First-principles data

B4 ZnO, In substituting for Zn (InZn)
functional: r2SCAN with HSE06 band edges
remark: a further charge may be stable; this method missed its lab check
most positive thermodynamically stable charge state: 1 e
lowest stable charge state: 0.00 e

zinc-blende GaAs (F-43m), Zn substituting for Ga (ZnGa)
functional: r2SCAN with HSE06 band edges
remark: this method missed its lab check
most positive thermodynamically stable charge state: 0.00 e
lowest stable charge state: -1 e

monoclinic HfO$_{2}$, interstitial Ti ($\mathrm{Ti_{i}}$)
functional: r2SCAN with HSE06 band edges
remark: a lower state may be missing
most positive thermodynamically stable charge state: 4 e
lowest stable charge state: -2 e

zinc-blende AlP (F-43m), Si substituting for P (SiP)
functional: r2SCAN with HSE06 band edges
remark: this method missed its lab check
most positive thermodynamically stable charge state: 1 e
lowest stable charge state: -1 e

wurtzite AlN (P6$_{3}$mc), Be substituting for Al (BeAl)
functional: HSE06 hybrid DFT
remark: a further charge may be stable; not checked against measurements
most positive thermodynamically stable charge state: 0.00 e
lowest stable charge state: -1 e

ordered GeSe$_{0.75}$S$_{0.25}$ (P-1), C substituting for S (CS), alloy with ordered site occupancies
functional: HSE06 hybrid DFT
remark: a further charge may be stable
most positive thermodynamically stable charge state: 0.00 e
lowest stable charge state: -2 e

YAl$_{3}$N$_{4}$ (Cm), Ta substituting for Al (TaAl), ordered-alloy cell, site 2a, N coordination number 4, mean interatomic distance to these N atoms 1.95 Å
functional: HSE06 hybrid DFT
most positive thermodynamically stable charge state: 2 e

cubic GaSb, interstitial N ($\mathrm{N_{i}}$)
functional: HSE06 hybrid DFT
remark: a further charge may be stable; a lower state may be missing; this method missed its lab check
most positive thermodynamically stable charge state: 0.00 e
lowest stable charge state: -1 e

Dy2O3 (Ia-3), interstitial Si
functional: HSE06 hybrid DFT
remark: a further charge may be stable; a lower state may be missing; this method missed its lab check
most positive thermodynamically stable charge state: 4 e
lowest stable charge state: 0.00 e

Si$_{2}$ON$_{2}$ (Cmc2$_{1}$), Li substituting for Si (LiSi)
functional: DD-RSH-CAM
remark: a further charge may be stable
most positive thermodynamically stable charge state: 3 e
lowest stable charge state: -3 e

monoclinic ZrO2 (P21/c), Ge on Zr's site
functional: DD-RSH-CAM
remark: the carriers may be the host's own; a charge may not be stable
most positive thermodynamically stable charge state: 2 e

CuAu-ordered GaAlAs2 (P-4m2), Mo on Ga's site, an ordered alloy
functional: HSE06 hybrid DFT
most positive thermodynamically stable charge state: 1 e
lowest stable charge state: -1 e

4H-SiC, B substituting for C (BC), 2a site, CN = 4 (Si), d$_{avg}$ = 1.89 Å
functional: r2SCAN with HSE06 band edges
remark: a further charge may be stable; this method missed its lab check
most positive thermodynamically stable charge state: 0.00 e
lowest stable charge state: -1 e

β-Si$_{3}$N$_{4}$, C substituting for N (CN), at the 2c position, 3 × Si at ⟨d⟩ = 1.73 Å
functional: DD-RSH-CAM
remark: this method missed its lab check
most positive thermodynamically stable charge state: 1 e
lowest stable charge state: -1 e

cubic Y$_{2}$O$_{3}$, interstitial Pd ($\mathrm{Pd_{i}}$)
functional: r2SCAN with HSE06 band edges
remark: a further charge may be stable; a lower state may be missing
most positive thermodynamically stable charge state: 4 e

As$_{2}$Se$_{3}$ (C2/m), interstitial Cl ($\mathrm{Cl_{i}}$)
functional: HSE06 hybrid DFT
remark: a lower state may be missing; this method missed its lab check
most positive thermodynamically stable charge state: 1 e
lowest stable charge state: -1 e